[GGA-PBEsol] Na2 O6 Se1 Si1 (R3), +2.25% equibiaxial strain in (11-20): volume = 11.0 Å³ per atom